Simulation summary

formula, space group, case, functional, remark, result
NH3* → NH2* + H* on Mo(110) precovered with 1.8 CH2CHCHCH2/nm², -, lateral cell area: 1.12 nm², rev-vdW-DF2, the layer has a lower arrangement that the search missed, "transition-state N–H bond length for the bond being broken 1.31 Å; imaginary frequency of the transition state (magnitude, rigid slab) 1273 cm-1; q_ads(TS), net Bader charge -0.35 e; zero-point energy contribution to the forward activation barrier -0.19 eV"
bare Ru(0001) surface, -, "band of the antisymmetric deformation of CH3 bonded to Al (2 modes per cell) at the reacting site before the step AlMe2* → AlMe* + Me* (earlier: AlMe3 monomer dissociates at its bond to Me), A_cell = 1.0 nm²", PBEsol, "such values missed their lab check in r2SCAN+rVV10; one Me had left the Al atom beforehand, which the equation doesn't show; other bonds also changed, which the equation doesn't show", intensity-weighted band centre (harmonic) 1364 cm-1
beta-gallium sesquioxide, C2/m, "(F_O–Va_Ga) defect complex, Ga site: 4-fold O coordination, mean distance 1.84 Å, O site: 3-fold Ga coordination, mean distance 1.91 Å, net moment 2 μB (q = 0) and 1 μB (q = -1)", HISS, "such barriers missed their lab check, and real ones can be far lower", Marcus barrier for electron capture in charge state 0 0.80 eV
"Ta_Zn-doped Zn2SnO4 (P4122) at 12.5% site fraction, 3.1×10²¹ Ta/cm³", -, "ordered neutral dopants, site CN = 6 (O neighbors), undoped-host lattice (r2SCAN), site sym. 1, w/o SOC", HSE06 on r2SCAN geometries, not checked against measurements, theoretical mean energy of the 2nd-lowest spin-minority impurity band within the band gap above the VB edge 2.50 eV; theoretical lower edge of the second-lowest minority-spin impurity band in the band gap relative to the VBM 1.73 eV; theoretical E_top − E_VBM of the second-lowest minority-spin impurity band in the gap 2.75 eV; occupation of the second minority-spin in-gap impurity band counted up from the lowest 100 %; Ta share of the second-lowest minority-spin impurity band in the gap 6 %; contribution from atoms neighbouring the Ta impurity to the second-lowest-lying minority-spin defect band in the gap 38 %
wurtzite aluminium nitride, P63mc, "(Zr_Al–H_i) defect complex, charge -1, spin 1/2, about Cs symmetry, nucleus: Zr with 1 H at 1.85 Å and 5 N at 2.09 to 2.81 Å, part of the defect and with the most spin", DD-PBE0 on HSE06 geometries, -, N↑ − N↓ in the atom's Voronoi cell 0.517 electrons
a-InGaZnO (In:Ga:Zn = 1:2:1), -, hydroxyl's O at interstitial H (charge +1), LAK on r2SCAN geometries, such values missed their lab check; a learned potential made the glass; some sites include a lasting rearrangement of the glass, "site-averaged magnitude of C_Q for ¹⁷O coordinated to 2 In and 1 Zn (3 sites) 6.30 MHz; site-averaged magnitude of C_Q for ¹⁷O coordinated to 1 In and 1 Ga (5 sites) 5.71 MHz; ¹⁷O NQCC magnitude abs(C_Q), averaged over the 3 sites where it is bonded to 1 In, 1 Ga and 1 Zn 5.51 MHz"
BP (F-43m) with Be on 6.25% of the B sites (2.7×10²¹ cm⁻³), -, "periodic array of neutral dopants, at the undoped r2SCAN lattice, no spin-orbit coupling", TASK on r2SCAN geometries, not checked against measurements, number of free holes contributed by each dopant atom 1
cubic gallium monophosphide, -, "point defect Hf_Ga, charge 0, spin 1/2, about D2 symmetry, nucleus: Ga with 4 P at 2.35 to 2.36 Å, 3.9 Å from the atom with the most spin, mean of 4 alike, the lower in isotropic coupling's size of 2 such", DD-PBE0 on HSE06 geometries, -, N↑ − N↓ in the atom's Voronoi cell 0.004 electrons
cleavage of the Ge-H bond of GeH(SiH3)2-H (a cluster model of SiGe) by F⁻ with NH4⁺ in aqueous solution, -, "3 additional explicit water molecules, 1 M preassociated etchant, direct pathway without adduct formation", PBE0-D3(BJ)/SMD//B3LYP-D4, this method missed its lab check; the change with temperature is unreliable; ωB97M-V's barriers for Ge and SiGe are far above those from measured etch rates, log10(k_Eyring/s⁻¹) per bond at 80 °C with 1 mol/L pre-associated etchant -9.6
zirconium disilicide, Cmcm, "C at a vacancy trap on the Si sublattice, lowest in energy of the symmetry-distinct Si sites, C–Si coordination number 2", PBEsol on rescaled r2SCAN geometries, not checked against measurements, "binding energy of interstitial carbon to the vacancy excluding ZPE (positive for attraction) 1.78 eV; energy released when the vacancy captures an interstitial C atom (positive if exothermic, with r²SCAN zero-point correction) 1.84 eV"
otherwise clean Ge(111)-2×2 with adatoms, -, "reaction H* + H* → H2(g) (recombinative desorption) at an adatom and the nearest rest atom (Ge-H and Sn-H), 1.66 nm² cell", HSE06-D3(BJ)//r2SCAN+rVV10, r2SCAN+rVV10 missed its lab check on barriers, E_act 1.26 eV; reverse barrier from the adsorbed products 1.06 eV
gaseous TiF4, -, name: titanium tetrafluoride, binary-encounter-Bethe (BEB) theory on G0W0 levels//ωB97X-D3(BJ), not checked against measurements, 500 eV total electron ionisation (EI) cross-section 4.81 Å²; 1000 eV total electron ionisation (EI) cross-section 3.08 Å²
oxygen interstitial (O_i) in amorphous InGaZnO4, -, "average over sites, Fermi energy at the conduction band bottom, with respect to ½O2", HSE06 (relaxed in HSE06), "a learned potential made the glass; not checked against measurements, and a related check on crystals missed", defect formation energy E^f[X^q] for q = -1 0.30 eV
surface reaction RhCl(PF3)2(ads) + Si(ads) → Rh(PF3)2(ads) + SiCl(ads) on Rh(211) bearing 4.5 preadsorbed Si per nm², -, lateral cell area: 1.78 nm², r2SCAN+rVV10//rev-vdW-DF2, the same calculation in rev-vdW-DF2 missed its lab check on clean surfaces' barriers; a bond is so stretched that an adsorbate may be little more than its pieces; it may split as it lands; the slab's lower magnetic state isn't used, activation energy relative to the separately adsorbed reactants 1.00 eV
m-HfO2(-111) fluorinated to 18.3 F per nm², -, "ligand transfer F* + B(OCH3)3 → OCH3* + BF(OCH3)2, which hands OCH3 to a top Hf atom (originally bonded to 5 F and 3 O), A = 1.31 nm² per surface cell", transition-state theory on HSE06-D3(BJ)//r2SCAN+rVV10, "r2SCAN+rVV10 missed its lab check on barriers; a higher saddle may lie on the way; the barrier may be largely the molecule's release from another site; the starting site has a lower form; the surface is metastable, as it has a lower form", "log10 of the rate per empty site in s⁻¹ for gas-phase reactant at 1 Torr crossing the barrier at 150 °C -1.7; log10 of the rate per empty site in s⁻¹ for gas-phase reactant at 1 Torr crossing the barrier at 250 °C -1.5; log10 of the rate per empty site in s⁻¹ for gas-phase reactant at 1 Torr crossing the barrier at 350 °C -1.3; lg(k/s⁻¹) at 150 °C, reactant already adsorbed 3.0; lg(k/s⁻¹) at 250 °C, reactant already adsorbed 5.0; lg(k/s⁻¹) at 350 °C, reactant already adsorbed 6.4"
near-interfacial As vacancy in the HfO2/InAs(001) heterostructure (In-terminated substrate), -, "IF 1, upper cation-terminated (001) InAs face against HfO2, depth 8.1 Å in InAs, NN: 4 In", HSE06, one site in one model; this method missed its lab check, "defect transition level (+3/+1) above EV of InAs 0.07 eV; thermodynamic transition level (+3/+1), energy below the conduction band edge of InAs 0.17 eV; +3/+1 CTL referenced to the VBM of amorphous HfO2 2.63 eV; Ec − E(+3/+1), amorphous HfO2 2.92 eV"
thermally activated atomic layer deposition of Ni2Al3 on the Al termination of Ni2Al3(10-11) by alternating exposure to Ni[MeC(NiPr)2]2 and then AlH(CH3)2, -, "doses: 10 Pa for 2 s then 100 Pa for 10 s, with 5 s purges, iPr-amd: N,N'-diisopropylacetamidinate", a mean-field microkinetic model on optB88-vdW//rev-vdW-DF2 (worse than guessing on published processes), "this model missed its lab check; the precursor already loosens a ligand as it lands; the model has no sink for the precursor's carbon, so any that stays limits growth; the cycles deposit an excess of the co-reactant's metal, with solid AlN favoured; the co-reactant alone keeps depositing its own metal; not yet steady", net Al loading per cycle at T = 100 °C 14 atoms/nm²; net Ni loading per cycle at T = 100 °C 0.0080 atoms/nm²
zinc-blende indium monophosphide, F-43m, "(N_P–Si_In) defect complex, charge +1, atom: P with 1 Si at 2.34 Å and 3 In at 2.61 to 2.66 Å, 2.3 Å from the defect", r2SCAN, -, ground-state q_Bader(P) -1.01 e; Bader charge difference Δq of P (defective minus pristine crystal) -0.19 e
gas-phase ligand exchange Sc(MeCp)3 + AlCl3 → Sc(MeCp)2Cl + Al(MeCp)Cl2, -, -, r2SCAN-D4//ωB97X-D3(BJ), not checked against measurements, ΔH_rxn at 298 K -57.9 kJ mol⁻¹
5-layer stack of BN in Ab Ca Ac Cb Bc stacking, -, "stacking listed bottom to top, anions in uppercase", optB86b-vdW, not checked against measurements; this method probably binds layers somewhat too strongly, layer-layer binding energy per vdW interface 25.45 meV/Å^2
oxygen-transfer redox reaction Ir(CH2CHCH2)(CO)3(g) + N2O(g) → IrO(CH2CHCH2)(CO)3(g) + N2(g), -, -, ωB97X-D3(BJ), -, "entropy of the singlet transition state for step 1 of 2 relative to the separated reactants at 298 K and 1 bar -128.0 J/(mol K); ZPE contribution to ΔH‡ referenced to infinitely separated reactants (singlet channel, step 1 of 2) -7.9 kJ mol⁻¹"
a-InGaZnO (In:Ga:Zn = 1:3:6), -, "O atom (bonded to 3 In and 1 Zn; 3.44 Å from the defect) at interstitial H (charge +1; as a hydroxyl; nearest metals Ga at 2.5 Å, Zn at 2.6 Å, In at 3.0 Å, Zn at 3.0 Å and Zn at 3.1 Å)", HSE06 on r2SCAN geometries, such values missed their lab check; a learned potential made the glass, ¹⁷O quadrupolar coupling constant C_Q -2.96 MHz
interstitial O in amorphous Ga-Zn oxide (Ga:Zn = 1:1), -, "at a site where it rests at charge 0 as a peroxide ion, with O bonded to Ga at 1.92 Å, Ga at 1.93 Å, and O bonded to Zn at 2.04 Å, Zn at 2.13 Å", HSE06, "a learned potential made the glass; not checked against measurements, and a related check on crystals missed; one site in one model; may include the glass's own relaxation; includes a lasting rearrangement of the glass", (0/-2) level relative to the valence band maximum 1.31 eV
the gas-phase protolysis BCl2F + HF → BClF2 + HCl, -, -, ωB97X-D3(BJ), -, activation entropy at 298 K and 1 bar relative to the separated reactants on the singlet surface -138.2 J/(mol K); ZPVE term in the enthalpy barrier for the singlet channel with respect to infinitely separated reactants -2.7 kJ mol⁻¹